| crystal | system | functional | remark | result |
|---|---|---|---|---|
| ZnSnO$_{3}$ in non-crystalline form | reaction Zn-O + H2 → Zn-H + H-O of one molecule with one Zn-O bond, at one 2.07 Å bond picked for a low transition state, with the attacked Zn bonded to 4 O, and the leaving O to 3 Zn and 1 Sn at angles of 97°, 111° and 125° to the bond, before the molecule comes | r2SCAN+rVV10 | a learned potential made the glass | Bader charge of the attacked Zn 1.32 e; Bader charge of the leaving O -1.26 e |
| InGaZnO$_{4}$ in non-crystalline form | reaction Zn-O + HCl → Zn-Cl + H-O of one molecule with one Zn-O bond, products, typical 1.95 Å Zn–O bond, attacked Zn bonded to 4 O, the O that leaves bonded to 2 Zn and 2 In at 93°, 93° and 127° to the bond | r2SCAN+rVV10 | a learned potential made the glass; other bonds change too; the molecule falls apart with no barrier; the attacked bond doesn't fully break | Bader charge of the attacked Zn 1.31 e; Bader charge of the leaving O -1.28 e; Bader charge of the molecule's Cl -0.65 e; Bader charge of the transferred H 0.61 e |
| amorphous Zn2SiO4 | reaction Zn-O + H2 → Zn-H + H-O of one molecule with one Zn-O bond, at one 2.01 Å bond picked for a low product, with the attacked Zn bonded to 5 O, and the leaving O to 1 Si and 2 Zn at angles of 95° and 140° to the bond, with the molecule beside it, before it reacts | r2SCAN+rVV10 | a learned potential made the glass | Bader charge of the attacked Zn 1.39 e; Bader charge of the leaving O -1.49 e; Bader charge of the molecule's attacking H 0.05 e; Bader charge of the transferred H -0.05 e |